MoVN2 (Pmm2) was studied in WC (remark: doubtful: it includes the strain energy of another functional's geometry), where its formation energy equals -0.97 eV/atom. Within PET-OMat-S (machine-learned potential), VTa3O10 (Pm, #6) (-2% uniaxial deformation along [100]) is found to have a volume of 13.6 Å³/atom. Within PET-OMat-S (machine-learned potential), CoLuC2 (Amm2, #38) is found to have a volume of 11.4 Å³/atom. Within WC, InBN2 (R3m) is found to have a calculated smallest direct gap of 0.840 eV. Within DFT-PBE, InMgLi2 (Fm-3m, #225) is found to have a volume of 18.9 Å³/atom. Within EAM (force field), Ni2W3 (I4/mmm, #139) (remark: doubtful: it relaxed to a cell whose proportions differ from the given one's by over 8%) is found to have a bulk modulus of 210 GPa. Within PET-OMat-S (machine-learned potential), CrHfN2 (P-6m2, #187) is found to have a bulk modulus of 287 GPa. CoAuSn8 (C222) was studied in PET-OMat-S (machine-learned potential), where its lowest optical phonon at the zone centre (negative if imaginary) equals 40.12 cm⁻¹. Measurements on unstrained InSe (γ, R3m) find a band gap of 1.29 eV. γ-InSe (-3% uniaxial deformation along [0001]) was studied in GW (G0W0 from PBE) (remark: doubtful: a single step from semilocal orbitals may not be sound here), where its calculated band gap equals 0.40 eV. IrCs2Cl6 (Fm-3m, #225) was studied in hybrid DFT (HSE06), where its calculated band gap equals 0.00 eV. Within DFT-PBEsol, ZrPbBi2O6 (Pmm2, #25) is found to have an electron effective mass of 0.59 m_e. Within PW91, WHfO5 (Pmn2_1, #31) (+1% equibiaxial strain in (100)) is found to have a calculated band gap of 1.00 eV.